First-principles data

[r²SCAN+rVV10] CsNa2SbCl6 (R3, rhombohedral): ab-plane hole mass = 15 m_0, c-axis hole effective mass = 32 m_0
[r²SCAN+rVV10 shifted to the HSE06 gap] Ca2Al2Se5 (P-3m1): RI (long-wavelength limit) = 2.31, high-frequency dielectric constant ε_∞ = 5.34, index of refraction n for 589 nm light = 2.43, long-wavelength birefringence = 0.046, birefringence Δn at 589 nm = 0.069, optical absorption edge at 1 μm⁻¹ (direct transitions only) = 2.86 eV